DFT results

Compound; Space group; System; Method; Remark; Result
Zr2ZnGa5; Cmmm, no. 65; -; PBEsol; -; min. optical phonon freq. at Γ (imag. as negative) -28.64 cm-1
Cs2Mg2CuAgSe4; C2/m, no. 12; -; r2SCAN; -; formation energy -1.13 eV atom⁻¹
GdGa3O6; R3, no. 146; uniaxial strain ε = -1.2% along [0001]; HSE06; -; V/N 10.6 Å³/atom
CsKLi2ZrSe4; P2; -2% uniaxial strain along [100]; PBEsol; without LO-TO splitting; highest Γ-point phonon frequency 426 cm-1